Relaxed structures from a DFT study of the aqueous cleavage of the Si-O bond of Si(OH)2-O in the ring Si(OH)2O(SiH2O) (a cluster model of strained SiO2) by HO2⁻ (keeping its O-O bond); 3 further explicit waters

They can include metastable forms and fragments. Learned potentials proposed many of the starting structures.

The reactants' complex (11 H, 9 O and 2 Si atoms, charge -1, singlet), relaxed in B3LYP-D4 in a continuum of water:
22
pbc="F F F"
O -0.944 1.929 -1.16
Si 0.38 0.964 -1.178
O 1.227 1.024 0.144
O 1.17 1.162 -2.668
Si 0.757 -0.384 -3.173
O -0.045 -0.611 -1.718
O -1.422 2.016 1.563
O -0.102 2.032 2.151
O 1.893 -1.152 1.5
O -2.213 -0.503 1.882
O -0.501 -2.164 0.56
H -1.252 2.118 -0.242
H 0.472 1.662 1.399
H 1.919 -1.275 -3.351
H -0.136 -0.398 -4.346
H 2.678 -1.552 1.099
H -0.433 -1.764 -0.333
H 1.711 -0.327 0.96
H -2.207 -0.79 2.808
H -1.591 -1.123 1.414
H -1.732 1.075 1.725
H 0.372 -1.94 0.965

The products' complex (11 H, 9 O and 2 Si atoms, charge -1, singlet), relaxed in B3LYP-D4 in a continuum of water:
22
pbc="F F F"
O 1.129 -2.007 -1.041
Si 0.538 -0.668 -1.732
O 0.61 -0.803 -3.36
O -1.001 -0.335 -1.401
Si -2.15 -0.018 -0.232
O -1.583 0.845 0.985
O 1.553 0.544 -1.169
O 1.154 1.836 -1.711
O 0.036 2.798 0.465
O 1.468 -2.13 1.57
O -0.086 -0.303 2.777
H 1.255 -2.046 -0.045
H 1.462 -1.032 -3.762
H -3.239 0.671 -0.98
H -2.65 -1.354 0.205
H 0.726 2.262 -0.9
H -0.638 2.065 0.679
H -0.49 3.596 0.302
H 2.38 -1.892 1.798
H 0.898 -1.454 2.032
H -0.679 -0.707 3.427
H -0.694 0.132 2.091

An intermediate (11 H, 9 O and 2 Si atoms, charge -1, singlet), relaxed in B3LYP-D4 in a continuum of water:
22
pbc="F F F"
O -0.59 0.819 1.461
Si 0.699 -0.261 1.303
O 0.578 -0.939 2.884
O 2.302 0.329 1.551
Si 2.535 0.959 0.028
O 1.038 0.46 -0.409
O -1.154 1.567 -2.484
O -0.282 0.424 -2.635
O -1.552 -1.838 -1.467
O -2.603 0.58 -0.426
O 0.347 -1.731 0.562
H -1.022 0.739 2.325
H 1.062 -0.451 3.564
H 2.73 2.427 0.034
H 3.65 0.312 -0.701
H 0.274 0.451 -1.788
H -0.884 -1.873 -0.742
H -1.17 -1.173 -2.078
H -1.922 0.712 0.275
H -2.455 -0.349 -0.71
H -1.769 1.273 -1.752
H 0.184 -2.438 1.205

An intermediate (11 H, 9 O and 2 Si atoms, charge -1, singlet), relaxed in B3LYP-D4 in a continuum of water:
22
pbc="F F F"
O 1.301 -1.366 2.265
Si 0.888 -0.648 0.815
O 0.879 1.032 0.749
O 2.649 -0.73 0.191
Si 2.212 -1.579 -1.134
O 0.612 -1.552 -0.639
O -0.832 -0.775 1.1
O -1.243 -0.105 2.321
O -2.832 1.759 1.129
O -1.39 -0.522 -2.226
O -1.105 1.956 -0.969
H 2.256 -1.492 2.359
H 1.75 1.402 0.544
H 2.404 -0.888 -2.431
H 2.754 -2.955 -1.215
H -1.831 0.61 1.957
H -2.27 1.9 0.322
H -2.846 2.618 1.579
H -1.061 -0.555 -3.137
H -0.688 -0.96 -1.687
H -0.349 1.708 -0.39
H -1.259 1.141 -1.502

A reactant or product on its own (6 H, 6 O and 2 Si atoms, singlet), relaxed in B3LYP-D4 in a continuum of water:
14
pbc="F F F"
O 1.405 1.5 -0.641
O 1.419 0.123 -1.111
Si -0.143 -0.466 -1.258
O -1.052 0.371 -2.308
O 0.05 -1.985 -1.796
O -0.882 -0.366 0.176
Si -0.778 -0.009 1.773
O 0.659 0.807 1.907
H 1.328 1.381 0.34
H -0.79 0.417 -3.241
H 0.542 -2.635 -1.27
H -0.748 -1.263 2.551
H -1.914 0.851 2.155
H 0.903 1.272 2.723
